First-principles data

Compound & System & Theory & Remark & Result \\
\hline
gaseous Ca(O2CH)2⁻ & doublet, anion of: bis(formato)calcium & ωB97X-D3(BJ) & - & zero-point energy 1.251 eV \\
gaseous ZrFCl2⁻ & singlet, anion of: dichlorofluorozirconium & ωB97X-D3(BJ) & a ground state's spin is unsure & zero-point energy 0.098 eV \\
gaseous Sn(NHMe)4 & name: tetrakis(methylamido)tin & ωB97X-D3(BJ) & - & zero-point energy 5.891 eV \\
gaseous Sr(OH)2⁺ & doublet, cation of: dihydroxostrontium & ωB97X-D3(BJ) & - & zero-point energy 0.647 eV; lowest harmonic wavenumber 74 cm-1; highest harmonic wavenumber 3903 cm-1 \\
gaseous GeF(OH)3⁺ & doublet, cation of: fluorotrihydroxygermane & ωB97X-D3(BJ) & - & zero-point energy 1.182 eV; lowest harmonic wavenumber 148 cm-1; highest harmonic wavenumber 3818 cm-1 \\
gaseous HCl⁻ & doublet, in loosely held pieces, anion of: hydrogen chloride & ωB97X-D3(BJ) & the ion is at best metastable & zero-point energy 0.031 eV; harmonic wavenumber 495 cm-1 \\
gaseous NiF(acac)⁺ & doublet, cation of: (acetylacetonato)fluoronickel & ωB97X-D3(BJ) & a ground state's spin is unsure & zero-point energy 3.085 eV \\
gaseous PtBr2(CO)2⁺ & doublet, cation of: dibromodicarbonylplatinum & ωB97X-D3(BJ) & - & zero-point energy 0.518 eV; lowest harmonic wavenumber 65 cm-1; highest harmonic wavenumber 2326 cm-1 \\
gaseous Zn(NCO)2⁻ & doublet, anion of: bis(isocyanato)zinc & ωB97X-D3(BJ) & - & zero-point energy 0.684 eV; lowest harmonic wavenumber 25 cm-1; highest harmonic wavenumber 2316 cm-1 \\
gaseous RuCl3(OH) & name: trichloro(hydroxo)ruthenium & ωB97X-D3(BJ) & - & zero-point energy 0.503 eV; lowest harmonic wavenumber 104 cm-1; highest harmonic wavenumber 3707 cm-1 \\
gaseous GeHI⁺ & doublet, cation of: iodogermylene & ωB97X-D3(BJ) & - & zero-point energy 0.176 eV \\
gaseous HfH(iPr)3 & name: hydridotriisopropylhafnium & ωB97X-D3(BJ) & - & zero-point energy 7.679 eV \\
gaseous PbH3⁺ & singlet, cation of: lead trihydride & ωB97X-D3(BJ) & - & zero-point energy 0.493 eV \\
gaseous IF5⁺ & doublet, cation of: iodine pentafluoride & ωB97X-D3(BJ) & - & zero-point energy 0.326 eV; lowest harmonic wavenumber 139 cm-1; highest harmonic wavenumber 791 cm-1 \\
gaseous Co(O)H & name: hydridooxocobalt & ωB97X-D3(BJ) & - & zero-point energy 0.176 eV \\
gaseous Hf(CH2tBu)Cl3⁻ & doublet, anion of: trichloro(neopentyl)hafnium & ωB97X-D3(BJ) & - & zero-point energy 4.116 eV \\